* α-cristobalite SiO₂(101) with 4.9 ≡Si-OH per nm² (one OH per surface Si bearing it), etch step (*NH)2(*O)SiF + HF(g) → (*NH)(*O)SiF2···*NH2 (HF adding across the Si-N back bond; NH in place of two of the site's O neighbours), 1.63 nm^2 surface supercell: rev-vdW-DF2//r²SCAN+rVV10 (remark: not checked against measurements) energy of adsorption before the reaction step (negative if bound) -0.55 eV, E(product) − E(separated reactants) -0.34 eV, ΔE_rxn (separated reactants → product, most favourable site found) -0.41 eV
* the second transition state in the aqueous cleavage of the Si-N bond of Si(OH)3-NHSiH3 (a cluster model of silicon nitride) by OH⁻ with N(CH3)4⁺, 3 further explicit waters, etchant at 1 mol/L, its parts already together, associative path; at this point: H transfer: ωB97M-V/SMD//B3LYP-D4 Si-N WBO (bond to leaving group) 0.49, q_IAO(central Si) 1.82 e, intrinsic atomic orbital (IAO) charge of the departing nitrogen -1.05 e
* Mo (Im3̄m), Ga_Mo at the (112) CTB: RPBE on r²SCAN geometries (remark: not checked against measurements) segregation energy at the site closest to the fault plane (negative = bound) -0.004 eV, segregation energy at the lowest-energy site near the fault (negative = bound) -0.144 eV
* non-crystalline HfO₂ carrying 6.7 fluorine atoms per nm² of surface, O atom (in ClMoO2; bonded to Mo, and to Hf of the surface; one of 2 alike) of reacted MoO2Cl2 (split into ClMoO2 (on Hf and O) and Cl (on Hf)), surface coverage 0.84 nm⁻²: PBEsol ΔSCF on r²SCAN+rVV10 geometries (remark: not checked against measurements; one small patch, and a learned potential made the glass; the surface is metastable, as it has a lower form; other products may be lower) O 1s core-level shift (CLS) from the line of O bound to Mo in gas-phase MoO₂Cl₂ -1.29 eV
* clean (0001) surface of cobalt, reaction Ru(tmm)(CO)3 → Ru(tmm)(CO)2* + CO* (Ru(tmm)(CO)3 = tricarbonyl(trimethylenemethane)ruthenium) at a full inhibitor layer of ethanol (bound by EtOH → C2H5O* + ½ H2; 5.4 per nm²), simulation cell cross-section 1.47 nm²: optB88-vdW//r²SCAN+rVV10 (remark: not checked against measurements; a spectator ligand has slipped on or left its metal; the inhibitors move aside, over an unknown barrier) energy change of reaction from isolated reactants to adsorbed products 0.25 eV
* gas-phase reaction Al(CH3CH(CH3)O)(CH3)2 + Si(OOH)(OSiH3)3 → Al(OOSi(OSiH3)3)(CH3CH(CH3)O)(CH3) + CH4, second reactant: a molecular model of a hydroperoxide; surface modeled: silica: transition-state theory with Eckart tunneling on PBE0-D3(BJ)//ωB97X-D3(BJ) (remark: not checked against measurements; another of the model's groups binds in the highest saddle, which may lie too low; overstated, as the saddle lies below the reactants) log10 of the high-pressure-limit rate constant (cm³ molecule⁻¹ s⁻¹) at 100 °C -14.9, log10 of the high-pressure-limit rate constant (cm³ molecule⁻¹ s⁻¹) at 200 °C -15.8, log10 of the high-pressure-limit rate constant (cm³ molecule⁻¹ s⁻¹) at 300 °C -16.3, log10 of the high-pressure-limit rate constant (cm³ molecule⁻¹ s⁻¹) at 400 °C -16.6
* the gas-phase dissociative electron attachment e⁻ + TeCl(SMe) → Te(SMe) + Cl⁻: PBE0-D3(BJ)//ωB97X-D3(BJ) (remark: not checked against measurements) thermochemical threshold at 0 K -0.90 eV
* AlH(N(CH₃)₂) on the Al-termination of Al₃Ti(110): optB88-vdW//rev-vdW-DF2 (remark: the same calculation in rev-vdW-DF2 missed its lab check) formation energy relative to Al(s), CH₄(g), NH₃(g) and H₂(g) 0.15 eV
* tetragonal ZrO₂ in P42/nmc with La at 12.5% and Ce at 6.25% of the cation sites and O vacancies at 3.12% of the O sites for charge neutrality, σ = 0, single SQS configuration, Zr₂₆La₄Ce₂O₆₂: DFT-HSE06 (remark: the same calculation in r2SCAN+rVV10 missed its lab check; the tetragonal cell is distorted, and is tetragonal only on average) mean static relative permittivity at constant strain 41.0, lowest principal static κ at fixed strain 27.0, middle eigenvalue of the static dielectric tensor at fixed strain 33.4, ε_max^S (static, largest principal value) 62.6
* amorphous ternary oxide containing indium and zinc in a mole ratio of 1 to 3, Zn atom (bonded to 4 O; 3.64 Å from the defect) at an O vacancy (charge 0; the missing O was bonded to 1 In and 3 Zn; nearest metals Zn at 1.4 Å, Zn at 1.8 Å, In at 2.0 Å, Zn at 2.5 Å and Zn at 3.1 Å): DFT-r2SCAN (remark: such values missed their lab check; a learned potential made the glass; the structure isn't a minimum in HSE06) QCC C_Q for Zn-67 24.1 MHz, asymmetry parameter η of the electric field gradient tensor 0.62
* gas-phase reaction e + TaOF₂ → TaF₂ + O⁺ + 2e: ωB97M-V//ωB97X-D3(BJ) (remark: not checked against measurements; a ground state's spin is unsure) thermochemical threshold at 0 K 21.73 eV
* the gas-phase reaction [Zn(OEt)2]2 → 2 Zn(OEt)2: r²SCAN-D4//PBE0-D3(BJ) (remark: not checked against measurements) ΔH_diss at 298 K 163.3 kJ mol⁻¹
* Al-terminated RuAl(100) with subsurface interstitial N, 4 N* per cell, areal density 5.6 nm⁻², weakest-binding one moved to its minimum-energy site 2.15–4.3 Å under the surface, other N* staying adsorbed: rev-vdW-DF2 greatest distance moved by a host atom under the combined influence of the cell's N atoms 0.49 angstrom, host deformation energy E_def (per cell, all N atoms combined) 3.12 eV
* a free-standing (111) film of 5 cation layers cut from polar orthorhombic (Pca21) Hf0.5Zr0.5O2, polar axis c, Hf and Zr in alternate planes, with 1 × (Cl⁻ added on the positive face and H⁺ added on the negative face) per 45 Å² cell: r²SCAN+rVV10 (remark: not checked against measurements) mean cation–Cl bond length for 2-coordinate Cl on the positively polarized surface 2.70 angstrom, mean Bader charge of 2-coordinate chlorine at the positively polarised face -0.70 e, mean cation–O bond length for 2-coordinate O on the positively polarized surface 2.00 angstrom, mean Bader charge of 2-coordinate oxygen at the positively polarised face -1.25 e, mean cation–O bond length for 3-coordinate O on the positively polarized surface 2.17 angstrom, mean Bader charge of 3-coordinate oxygen at the positively polarised face -1.33 e
* dissociation of adsorbed HCl into adsorbed Cl and H on Si-terminated Mo₅Si₃(110): r²SCAN+rVV10//rev-vdW-DF2 (remark: not checked against measurements) reaction energy E_rxn, non-interacting separate adsorbates -2.05 eV
* the gas-phase dissociative electron attachment e⁻ + Fe(O2CH)2 → Fe(O2CH) + O2CH⁻: ωB97M-V//ωB97X-D3(BJ) (remark: not checked against measurements; a ground state's spin is unsure) thermochemical threshold at 0 K 1.63 eV